First-principles data

ScP in No. 225, on the lattice of ScAs
functional: DFT-PBE
mean distance to the nearest neighbour: 2.741 Å
mean distance from the P site to its 6 nearest neighbours: 2.741 Å

K2MgH4 in No. 139, +3.6% biaxial strain in the (001) plane, other dimensions held
functional: DFT-PBEsol
mean distance to the nearest neighbour: 2.246 Å
shortest distance from H to its first shell of neighbours: 1.988 Å
longest distance from H to its first shell of neighbours: 2.068 Å

CdSO3 in No. 11, on the lattice of PbSO3
functional: DFT-PBEsol
mean distance to the nearest neighbour: 1.699 Å
mean distance from the Cd site to its 9 nearest neighbours: 2.733 Å

K2CO3 in No. 194, +3% uniaxial strain along [0001], other dimensions held
functional: DFT-PBE
mean distance to the nearest neighbour: 1.814 Å
shortest distance from K to its first shell of neighbours: 2.742 Å
longest distance from K to its first shell of neighbours: 2.917 Å

WMoC in No. 119, +1.6% uniaxial strain along [110], other dimensions held
functional: DFT-PBEsol
mean distance to the nearest neighbour: 2.069 Å
shortest distance from W to its first shell of neighbours: 2.052 Å
longest distance from W to its first shell of neighbours: 2.154 Å

BaB6 in No. 221, -3.6% biaxial strain in the (110) plane, other dimensions held
functional: DFT-PBEsol
mean distance to the nearest neighbour: 1.871 Å
shortest distance from B to its first shell of neighbours: 1.655 Å
longest distance from B to its first shell of neighbours: 1.760 Å

LaRu3Si2 in P6/mmm, +3% uniaxial strain along [0001], other dimensions held
functional: DFT-PBE
mean distance to the nearest neighbour: 2.615 Å
shortest distance from Si to its first shell of neighbours: 2.481 Å
longest distance from Si to its first shell of neighbours: 2.481 Å

ordered MoS0.25Se1.75 in No. 6, +3% biaxial strain in the (001) plane, other dimensions held
functional: r2SCAN+D3(BJ)
mean distance to the nearest neighbour: 2.518 Å
shortest distance from S to its first shell of neighbours: 2.427 Å
longest distance from S to its first shell of neighbours: 2.439 Å

MgTi2P2O10 in No. 14, +2.25% shear strain between [010] and [100]
functional: DFT-PBEsol
mean distance to the nearest neighbour: 1.627 Å
shortest distance from P to its first shell of neighbours: 1.534 Å
longest distance from P to its first shell of neighbours: 1.548 Å

Pt6GeSi2 in No. 174, +2% uniaxial strain along [0001], other dimensions held
functional: DFT-r2SCAN
mean distance to the nearest neighbour: 2.451 Å
shortest distance from Ge to its first shell of neighbours: 2.416 Å
longest distance from Ge to its first shell of neighbours: 2.416 Å

Na2In2GeS6 in Cc, +1.6% uniaxial strain along [001], other dimensions held
functional: DFT-PBEsol
mean distance to the nearest neighbour: 2.411 Å
shortest distance from Ge to its first shell of neighbours: 2.219 Å
longest distance from Ge to its first shell of neighbours: 2.244 Å

PtNiSi in No. 216, +3% biaxial strain in the (110) plane, other dimensions held
functional: DFT-PBEsol
mean distance to the nearest neighbour: 2.400 Å
shortest distance from Si to its first shell of neighbours: 2.396 Å
longest distance from Si to its first shell of neighbours: 2.443 Å

VSnTe4 in No. 10, +0.75% shear strain between [100] and [010]
functional: rVV10
mean distance to the nearest neighbour: 2.789 Å
shortest distance from V to its first shell of neighbours: 2.724 Å
longest distance from V to its first shell of neighbours: 2.763 Å

AuNiS2 in No. 166, on the lattice of AuCrS2
functional: DFT-PBEsol
mean distance to the nearest neighbour: 2.328 Å
mean distance from the Ni site to its 6 nearest neighbours: 2.317 Å

GeGa2Te4, 2D sheet
functional: DFT-PBEsol
mean distance to the nearest neighbour: 2.761 Å
height between the outermost atoms: 10.11 Å
lattice constant a: 4.004 Å
mean distance from the Ga site to its 6 nearest neighbours: 2.841 Å

ordered CoGe0.25Si0.75 in No. 4, on the lattice of Pt4GeSi3
functional: DFT-r2SCAN
mean distance to the nearest neighbour: 2.370 Å
mean distance from the Co site to its 10 nearest neighbours: 2.722 Å